{"formula": "Cd2Zn4TeSSe4", "sg": "P1, no. 1", "xc": "PET-OMAD-S (machine-learned potential)", "shear modulus (Hill average) [GPa]": 22.57, "Young's modulus (Hill average) [GPa]": 59.86, "highest zone-centre vibration of the computed cell [cm⁻¹]": 286.1, "Poisson's ratio (Hill average)": 0.326, "longitudinal speed of sound in a polycrystal [km/s]": 4.006, "transverse speed of sound in a polycrystal [km/s]": 2.037}
{"formula": "TlKF2", "sg": "R-3m, no. 166", "xc": "PET-MAD-S 1.6 (machine-learned potential)", "shear modulus (Hill average) [GPa]": 15.56, "Young's modulus (Hill average) [GPa]": 40.68, "elastic constant C11 [GPa]": 53.80, "elastic constant C12 [GPa]": 22.11, "elastic constant C13 [GPa]": 28.93, "elastic constant C33 [GPa]": 49.78}
{"formula": "Zr5Co", "sg": "P4/mmm, no. 123", "xc": "EAM (force field)", "shear modulus (Hill average) [GPa]": 34.24, "Young's modulus (Hill average) [GPa]": 92.49, "elastic constant C11 [GPa]": 141.3, "elastic constant C12 [GPa]": 72.43, "elastic constant C13 [GPa]": 95.25, "elastic constant C33 [GPa]": 120.5}
{"formula": "ZrCu6Al", "sg": "P4/mmm, no. 123", "xc": "MACE-MPA-0 (machine-learned potential)", "shear modulus (Hill average) [GPa]": 32.84, "Young's modulus (Hill average) [GPa]": 90.86, "elastic constant C11 [GPa]": 181.4, "elastic constant C12 [GPa]": 80.35, "elastic constant C13 [GPa]": 126.6, "elastic constant C33 [GPa]": 140.7}
{"formula": "Al2Ga3N3O3", "sg": "Pmm2, no. 25", "xc": "HSE06", "shear modulus (Hill average) [GPa]": 57.68, "Young's modulus (Hill average) [GPa]": 150.2, "highest zone-centre vibration of the computed cell [cm⁻¹]": 899.8, "energy of mixing from Al5N3O3 and Ga5N3O3 in the Pmm2 structure [meV/atom]": 23.43, "Poisson's ratio (Hill average)": 0.302, "longitudinal speed of sound in a polycrystal [km/s]": 6.756}
{"formula": "K3ScCl6", "sg": "R-3, no. 148", "xc": "PBEsol", "shear modulus (Hill average) [GPa]": 6.65, "Young's modulus (Hill average) [GPa]": 17.64, "elastic constant C11 [GPa]": 30.60, "elastic constant C12 [GPa]": 15.60, "elastic constant C13 [GPa]": 10.66}
{"formula": "CaMg2SbAs", "sg": "P3m1, no. 156", "xc": "PBEsol", "shear modulus (Hill average) [GPa]": 31.33, "Young's modulus (Hill average) [GPa]": 76.94, "elastic constant C11 [GPa]": 90.71, "elastic constant C12 [GPa]": 33.13, "elastic constant C13 [GPa]": 25.50}
{"formula": "Al2H5F", "sg": "C2, no. 5", "xc": "PET-OMAD-S (machine-learned potential)", "shear modulus (Hill average) [GPa]": 42.66, "Young's modulus (Hill average) [GPa]": 87.90, "highest zone-centre vibration of the computed cell [cm⁻¹]": 1948, "energy of mixing from AlH3 and AlF3 in the R-3c structure [meV/atom]": 27.93, "Poisson's ratio (Hill average)": 0.030, "longitudinal speed of sound in a polycrystal [km/s]": 6.926}
{"formula": "TaMn4Pt", "sg": "F-43m, no. 216", "xc": "PET-OMat-S (machine-learned potential)", "shear modulus (Hill average) [GPa]": 99.06, "Young's modulus (Hill average) [GPa]": 257.9, "elastic constant C11 [GPa]": 344.9, "elastic constant C12 [GPa]": 152.7, "elastic constant C44 [GPa]": 101.1, "Poisson's ratio (Hill average)": 0.302}
{"formula": "SnSi11", "sg": "P-4m2", "xc": "PBEsol", "shear modulus (Hill average) [GPa]": 55.32, "Young's modulus (Hill average) [GPa]": 137.0, "elastic constant C11 [GPa]": 167.3, "elastic constant C12 [GPa]": 36.27, "elastic constant C13 [GPa]": 58.77}
{"formula": "La2Ru2GeSi", "sg": "P4mm, no. 99", "xc": "PET-OMAD-S (machine-learned potential)", "shear modulus (Hill average) [GPa]": 32.14, "Young's modulus (Hill average) [GPa]": 85.51, "elastic constant C11 [GPa]": 164.1, "elastic constant C12 [GPa]": 86.18, "elastic constant C13 [GPa]": 49.02, "elastic constant C33 [GPa]": 99.91}
{"formula": "Cu3AuSb8", "sg": "C2/m", "xc": "SevenNet-0 (machine-learned potential)", "remark": "doubtful: it relaxed to a cell whose proportions differ from the given one's by over 8%", "shear modulus (Hill average) [GPa]": 11.71, "Young's modulus (Hill average) [GPa]": 33.10, "highest zone-centre vibration of the computed cell [cm⁻¹]": 179.9, "Poisson's ratio (Hill average)": 0.413, "longitudinal speed of sound in a polycrystal [km/s]": 3.170, "transverse speed of sound in a polycrystal [km/s]": 1.220}
{"formula": "SrZnSi3", "sg": "I4mm, no. 107", "xc": "PET-OMAD-S (machine-learned potential)", "shear modulus (Hill average) [GPa]": 28.59, "Young's modulus (Hill average) [GPa]": 75.41, "elastic constant C11 [GPa]": 96.63, "elastic constant C12 [GPa]": 56.38, "elastic constant C13 [GPa]": 49.14, "elastic constant C33 [GPa]": 122.5}
{"formula": "Au5In", "sg": "P-6m2", "xc": "PET-MAD-S 1.6 (machine-learned potential)", "shear modulus (Hill average) [GPa]": 15.35, "Young's modulus (Hill average) [GPa]": 43.92, "elastic constant C11 [GPa]": 109.8, "elastic constant C12 [GPa]": 93.45, "elastic constant C13 [GPa]": 107.0, "elastic constant C33 [GPa]": 147.7}
{"formula": "La3Au3SbAs2H3", "sg": "R3, no. 146", "xc": "PET-MAD-S 1.6 (machine-learned potential)", "shear modulus (Hill average) [GPa]": 30.91, "Young's modulus (Hill average) [GPa]": 81.52, "highest zone-centre vibration of the computed cell [cm⁻¹]": 1163, "energy of mixing from LaAuAsH and LaAuSbH in the P3m1 structure [meV/atom]": 4.255, "Poisson's ratio (Hill average)": 0.319, "longitudinal speed of sound in a polycrystal [km/s]": 3.571}
{"formula": "Mn3SnGe2", "sg": "P6/mmm, no. 191", "xc": "SevenNet-l3i5 (machine-learned potential)", "shear modulus (Hill average) [GPa]": 57.29, "Young's modulus (Hill average) [GPa]": 139.1, "elastic constant C11 [GPa]": 139.0, "elastic constant C12 [GPa]": 27.37, "elastic constant C13 [GPa]": 54.54, "elastic constant C33 [GPa]": 203.2}
{"formula": "YScCu2O2Te2", "sg": "P4mm, no. 99", "xc": "SevenNet-0+D3(BJ) (machine-learned potential)", "shear modulus (Hill average) [GPa]": 28.13, "Young's modulus (Hill average) [GPa]": 75.66, "elastic constant C11 [GPa]": 134.9, "elastic constant C12 [GPa]": 63.96, "elastic constant C13 [GPa]": 58.24, "elastic constant C33 [GPa]": 107.9}
{"formula": "Ca4MgTe4S", "sg": "Immm, no. 71", "xc": "SevenNet-l3i5+D3(BJ) (machine-learned potential)", "shear modulus (Hill average) [GPa]": 23.51, "Young's modulus (Hill average) [GPa]": 60.19, "highest zone-centre vibration of the computed cell [cm⁻¹]": 255.8, "Poisson's ratio (Hill average)": 0.280, "longitudinal speed of sound in a polycrystal [km/s]": 4.251, "transverse speed of sound in a polycrystal [km/s]": 2.348}
{"formula": "Cd2Hg2SeTe3", "sg": "R3m", "xc": "Stillinger-Weber (force field)", "shear modulus (Hill average) [GPa]": 18.15, "Young's modulus (Hill average) [GPa]": 47.93, "elastic constant C11 [GPa]": 71.35, "elastic constant C12 [GPa]": 32.90, "elastic constant C13 [GPa]": 29.77, "elastic constant C33 [GPa]": 73.16}
{"formula": "W2MoSi6", "sg": "C222, no. 21", "xc": "PET-OMAD-S (machine-learned potential)", "shear modulus (Hill average) [GPa]": 134.9, "Young's modulus (Hill average) [GPa]": 333.4, "Poisson's ratio (Hill average)": 0.236, "longitudinal speed of sound in a polycrystal [km/s]": 6.668, "transverse speed of sound in a polycrystal [km/s]": 3.919, "elastic Debye temperature [K]": 546.1}
{"formula": "Lu2AlInO6", "sg": "P2_1/c, no. 14", "xc": "MACE-MPA-0+D3(BJ) (machine-learned potential)", "shear modulus (Hill average) [GPa]": 84.94, "Young's modulus (Hill average) [GPa]": 221.2, "Poisson's ratio (Hill average)": 0.302, "longitudinal speed of sound in a polycrystal [km/s]": 5.859, "transverse speed of sound in a polycrystal [km/s]": 3.119, "elastic Debye temperature [K]": 464.0}
{"formula": "Hf2PtSe2S2Te2", "sg": "Cm", "xc": "PET-MAD-S 1.6+D3(BJ) (machine-learned potential)", "shear modulus (Hill average) [GPa]": 21.73, "Young's modulus (Hill average) [GPa]": 54.02, "highest zone-centre vibration of the computed cell [cm⁻¹]": 346.6, "Poisson's ratio (Hill average)": 0.243}
{"formula": "Be2CdHgTe4", "sg": "I-4, no. 82", "xc": "MACE-MPA-0+D3(BJ) (machine-learned potential)", "shear modulus (Hill average) [GPa]": 21.16, "Young's modulus (Hill average) [GPa]": 56.03, "elastic constant C11 [GPa]": 73.00, "elastic constant C12 [GPa]": 46.11, "elastic constant C13 [GPa]": 44.31, "elastic constant C33 [GPa]": 63.45}
{"formula": "Al3PAs2", "sg": "P3m1, no. 156", "xc": "GFN1-xTB (tight binding)", "shear modulus (Hill average) [GPa]": 31.04, "Young's modulus (Hill average) [GPa]": 80.88, "elastic constant C11 [GPa]": 117.8, "elastic constant C12 [GPa]": 47.85, "elastic constant C13 [GPa]": 39.34, "elastic constant C33 [GPa]": 126.0}
{"formula": "Mg4Zn2GeO8", "sg": "I4/mmm", "xc": "MACE-MPA-0 (machine-learned potential)", "shear modulus (Hill average) [GPa]": 78.84, "Young's modulus (Hill average) [GPa]": 198.1, "highest zone-centre vibration of the computed cell [cm⁻¹]": 557.8, "energy of mixing from Mg6GeO8 and Zn6GeO8 in the Fm-3m structure [meV/atom]": -7.265, "Poisson's ratio (Hill average)": 0.257, "longitudinal speed of sound in a polycrystal [km/s]": 7.272}
{"formula": "CuHg2AlTe4", "sg": "I-42m, no. 121", "xc": "MACE-MPA-0 (machine-learned potential)", "shear modulus (Hill average) [GPa]": 15.39, "Young's modulus (Hill average) [GPa]": 40.90, "elastic constant C11 [GPa]": 51.71, "elastic constant C12 [GPa]": 32.95, "elastic constant C13 [GPa]": 34.23, "elastic constant C33 [GPa]": 52.97}
{"formula": "In4PBi2Sb", "sg": "P-4m2, no. 115", "xc": "HSE06", "shear modulus (Hill average) [GPa]": 21.52, "Young's modulus (Hill average) [GPa]": 55.53, "elastic constant C11 [GPa]": 77.02, "elastic constant C12 [GPa]": 21.52, "elastic constant C13 [GPa]": 33.85, "elastic constant C33 [GPa]": 64.25}
{"formula": "Ti3Zn2In", "sg": "P4/mmm, no. 123", "xc": "SevenNet-0 (machine-learned potential)", "shear modulus (Hill average) [GPa]": 26.10, "Young's modulus (Hill average) [GPa]": 72.38, "elastic constant C11 [GPa]": 130.9, "elastic constant C12 [GPa]": 98.22, "elastic constant C13 [GPa]": 93.13, "elastic constant C33 [GPa]": 127.6}
{"formula": "Ru3Mo3Al2", "sg": "R32, no. 155", "xc": "PET-OMAD-S (machine-learned potential)", "shear modulus (Hill average) [GPa]": 96.52, "Young's modulus (Hill average) [GPa]": 254.5, "elastic constant C11 [GPa]": 349.4, "elastic constant C12 [GPa]": 171.0, "elastic constant C13 [GPa]": 174.8, "elastic constant C33 [GPa]": 360.6}
{"formula": "FeAl2Si", "sg": "P6_3/mmc, no. 194", "xc": "SevenNet-l3i5 (machine-learned potential)", "shear modulus (Hill average) [GPa]": 52.64, "Young's modulus (Hill average) [GPa]": 139.5, "elastic constant C11 [GPa]": 246.5, "elastic constant C12 [GPa]": 140.6, "elastic constant C13 [GPa]": 81.23, "elastic constant C33 [GPa]": 156.3}
{"formula": "BaInBi", "sg": "P3m1", "xc": "PET-MAD-S 1.6 (machine-learned potential)", "shear modulus (Hill average) [GPa]": 13.54, "Young's modulus (Hill average) [GPa]": 35.61, "elastic constant C11 [GPa]": 58.08, "elastic constant C12 [GPa]": 21.50, "elastic constant C13 [GPa]": 26.74, "elastic constant C33 [GPa]": 32.98}
{"formula": "BaSrGa4O8", "sg": "P-31m, no. 162", "xc": "MACE-MPA-0 (machine-learned potential)", "shear modulus (Hill average) [GPa]": 35.64, "Young's modulus (Hill average) [GPa]": 94.08, "elastic constant C11 [GPa]": 141.8, "elastic constant C12 [GPa]": 85.44, "elastic constant C13 [GPa]": 48.77, "elastic constant C33 [GPa]": 138.6}